Within r²SCAN, Zr substituting for Hf in rock-salt HfC in Fm-3m (1 in 16) (remark: doubtful: it includes the strain energy of another functional's geometry) is found to have a ΔE_sub of 0.25 eV. Within rev-vdW-DF2, an atomically thin sheet of rhombohedral GeBi2Te4 in #166 (1 layer) is found to have a theoretical VBM–CBM gap of 1.02 eV. Measurements on bulk GeBi2Te4 (R-3m) find a band gap of 0.18 eV. Within r²SCAN, Sb substituting for Ge (next to 4 Si) in tetragonal Ge2Si in #119 (25% Sb) is found to have a cell length a of 4.079 angstrom, a cell length c of 17.29 angstrom, an average bond length at the dopant site (4 nearest neighbors) of 2.621 angstrom and a relative change in mean atomic volume of 10.06 %. Within rSCAN, orthorhombic MoGe2 is found to have a density of states N(E) averaged over approximately EF ± 0.4 eV of 0.121 states/eV per atom. Within r²SCAN, orthorhombic SnGeSi2O8 in #71 is found to have a cell length a of 5.736 angstrom, a b lattice parameter of 6.135 angstrom and a cell length c of 6.298 angstrom. P substituting for Si (site 1 of 2) in trigonal TiSi2TaC4 in #156 (12.5% P) was studied in SCAN, where its density of states N(E) averaged over approximately EF ± 0.4 eV equals 0.276 states/eV per atom. orthorhombic IrPd2 in #65 was studied in PET-OMat-S (machine-learned potential), where its bulk modulus B equals 204 GPa. monoclinic Ge3CSi4O16 in #5 was studied in MACE-MPA-0 (machine-learned potential), where its Hill shear modulus equals 37.26 GPa, its Hill-averaged Young's modulus equals 77.66 GPa, its largest normal-mode wavenumber at the simulation cell's Brillouin-zone center equals 1100 1/cm and its E_mix (ref. GeSiO4 and CSiO4, both C2221) equals 19.29 meV atom⁻¹. Within GGA-PBE, a neutral missing O atom (site 2 of 2) in orthorhombic BaSnO3 in #65 (under -1.2% of biaxial strain in the (110) plane, 30-atom cell) is found to have an avg. 1NN radial relaxation around the defect (+ outward, − inward) of -0.084 angstrom and a maximum atomic displacement in the host lattice of 0.164 angstrom. the (001) monoclinic ordered FeGe0.5Si0.5 surface in #4 (13.8 Å film) was studied in GGA-PBE, where its magnetic moment per atom equals 0.69 μ_B/atom. tetragonal ordered InP0.5As0.5 in #115 was studied in PBE+D4, where its mean atomic volume equals 27.0 Å^3/atom. Within PBE+D3(BJ), the (11-20) trigonal AuInTe2 surface in #156 (9.1 Å film) is found to have a conduction band minimum below the vacuum level of 4.16 eV. Within r²SCAN, the (010) monoclinic Sc2Nb2AuAg surface in #8 (6.1 Å film) is found to have an E_surf of 1.56 J m⁻². the (110) zinc-blende MgTe surface (6.9 Å film) was studied in HSE06@PBE, where its valence band maximum below the vacuum level equals 6.17 eV. the (001) tetragonal CaC2 surface in #139 (12.7 Å film) was studied in LDA (remark: doubtful: it includes the strain energy of another functional's geometry), where its E_surf equals 0.93 J m⁻². Within GGA-PBEsol, orthorhombic TaWMo in #42 is found to have a cell length a of 3.177 angstrom, a b lattice parameter of 4.534 angstrom, a cell length c of 13.41 angstrom, a crystallographic density Dx of 15.85 g/cm³, an avg. NN distance rNN of 2.712 angstrom and a shortest interatomic distance d_min of 2.689 angstrom. Within RPBE, the (11-20) surface of TiMoC in P3m1 (7.5 Å film) (remark: doubtful: it includes the strain energy of another functional's geometry) is found to have an E_surf of 2.89 J m⁻². Within r²SCAN, a neutral Al-on-In antisite in monoclinic Al3InPAs3 in #6 (32-atom cell, from the pure elements) (remark: doubtful: it includes the strain energy of another functional's geometry) is found to have a formation enthalpy of -0.69 eV. Within GGA-PBE, cubic CoNi3Si8 in #221 (remark: doubtful) is found to have a density of states N(E) averaged over approximately EF ± 0.4 eV of 0.186 states/eV per atom. Within r2SCAN+D3(BJ), the (100) surface of Ga3Al2P2As3 in Imm2 (8.0 Å film) (remark: doubtful: it includes the strain energy of another functional's geometry) is found to have an E_surf of 0.97 J m⁻². Within HSE06@PBE, the (010) alpha-Bi2O3 surface in #14 (12.1 Å film) is found to have a conduction band minimum below the vacuum level of 2.67 eV. A sheet of HfZrS4 in P21/m (2 layers) was studied in r2SCAN+rVV10, where its conduction band minimum below the vacuum level equals 5.33 eV. Within rev-vdW-DF2, Cl substituting for Se (next to 3 Pt) in TiPtS2Se2 in P3m1 (12.5% Cl) is found to have a theoretical E_gap (HOMO-LUMO) of 0.000 eV. Within GGA-PBE, the (100) TiO2-II surface (6.9 Å film) is found to have an E_surf of 1.06 J m⁻². When TiO2 (rutile, P42/mnm) is measured, the mean surface energy is 2.2 J/m² (surface enthalpy). Cs2Ga2TeS3 in P1 was studied in GGA-PBE, where its crystallographic density Dx equals 3.632 g/cm³, its avg. NN distance rNN equals 2.668 angstrom, its cell length a equals 6.220 angstrom, its b lattice parameter equals 7.443 angstrom, its cell length c equals 7.617 angstrom and its average distance from S to its 2 nearest neighbors equals 2.330 angstrom. A sheet of Sb2SeTe2 was studied in TPSS (remark: doubtful), where its conduction band minimum below the vacuum level equals 4.21 eV. A (001) film of ZrC (about 9 Å thick, with V for the outermost Zr) was studied in GGA-PBEsol, where its density of states N(E) averaged over approximately EF ± 0.2 eV equals 0.333 states/eV per atom. the (001) rutile SnO2 surface in #136 (4.8 Å film) was studied in GGA-PBEsol, where its conduction band minimum below the vacuum level equals 5.76 eV. Measurements on SnO2 (P42/mnm) find an electron affinity of 4.8 eV. An atomically thin sheet of monoclinic PbV2O6 in #12 (1 layer) was studied in LDA, where its valence band maximum below the vacuum level equals 7.80 eV. Within GGA-PBE, Si substituting for I (site 4 of 4) in triclinic KIO3 (12.5% Si) (remark: doubtful: the moment doesn't fit the electron count, so bands are partly filled on this k-mesh) is found to have a theoretical max. energy gap near EF of 2.889 eV and a theoretical E_gap (HOMO-LUMO) of 0.000 eV. In the lab, undoped KIO3 (P1) shows an optical gap of 4.02 eV (single crystal, 298 K, optical absorption edge). trigonal InAl2P3 in #156 was studied in GFN1-xTB (tight binding), where its bulk modulus B equals 69 GPa. A (110)-oriented film of RuFe (about 8 Å thick, with Rh for the outermost Ru) was studied in LDA, where its WF equals 4.91 eV.